DFT (PBEsol) gives Bi-doped Σ5 (210)[001] symmetric tilt grain boundary of bcc Mo (one solute atom per 0.89 nm²) (remark: only its sign in r2SCAN was checked against measurements) a Rice-Wang ΔW_sep per solute, most favorable free-surface site on either side of the fracture (< 0 embrittling) of -3.29 eV.